compound; system; method; remark; result
hydroxylated hexagonal La₂O₃(0001) (10.0 OH nm⁻²); reaction O-H* + InMe3 → O-InMe2* + CH4 (first ligand exchange), 1.20 nm² surface cell; ωB97M-V//r2SCAN+rVV10; "r2SCAN+rVV10 missed its lab check on barriers; other bonds change too"; reverse barrier height with respect to the products in their adsorbed state 1.34 eV
SiO2 on Si(001); Si dangling bond (backed by three Si, a centre of the Pb family) near the interface, 0.9 Å into the Si from interface 1, total charge 0, reaction: Si-Cl + H2O → Si-OH + HCl; RPBE; "one path at one site in one model; the products have a lower arrangement; not checked against measurements"; "ETS − EFS 0.05 eV; ΔE_rxn 1.56 eV"